Simulation summary

| formula | space group | method | formation energy predicted by a machine-learning potential [eV atom⁻¹] | signed distance above the hull of other stoichiometries by a machine-learned interatomic potential [meV atom⁻¹] | MLIP pressure at the DFT cell [GPa] |
|---|---|---|---|---|---|
| LiZnGa | Pnma | the learned potential PET-MAD (at r²SCAN's structures) | -0.244 | 34 | 0.0 |